DFT results

(Ca, Sn)-codoped w-GaN with Ca on 8.33% and Sn on 8.33% of cation sites, 0 GPa, one Ga₄₀Ca₄Sn₄N₄₈ quasirandom supercell, spatially uniform +P to −P switching through P6_3/mmc by r²SCAN+rVV10 => V‡ per cation site 23.39 Å3, c/a ratio at the transition state 1.379, calculated electronic band gap (at the transition state) 1.27 eV
rhombohedral LaAlO3 (space group R-3c), Ti on Al's site by HSE06 (remark: this method missed its lab check on levels) => 300 K emission peak width (FWHM) for capture of a VBM hole by the 0 charge state 0.71 eV
zinc-blende gallium(III) phosphide (space group No. 216), Sb_Ga, charge -1, spin 1/2, about C3v symmetry, nucleus: P with 4 Ga at 2.36 to 2.37 Å, 3.85 Å from the atom with the most spin, mean of 3 alike by PBEsol on HSE06 geometries => spin density integrated over the atom's Voronoi cell 0.013 electrons
cubic boron nitride, C_B, q = +1, point group Td by r2SCAN => mean C–N distance (defect C to 4 N neighbours) 1.507 angstrom, net spin magnetic moment 0 μB